Calculated properties

| compound | system | method | ⟨d⟩ of the stretching bonds [angstrom] | longitudinal Cartesian force constant between the bonded atoms [eV/Å²] |
|---|---|---|---|---|
| α-cristobalite SiO2(101) surface with 4.9 single silanol groups per nm² | band of the Ru-C stretch of CH bonded to two C and Ru (one mode per cell) at the reacting site before the step O-Ru(C5H5)* + HCOOH → O-Ru(O2CH)* + CpH (earlier: RuCp2 binds at O-H and loses Cp as CpH), 1.6 nm² supercell | r²SCAN+rVV10 | 2.085 | 9.7 |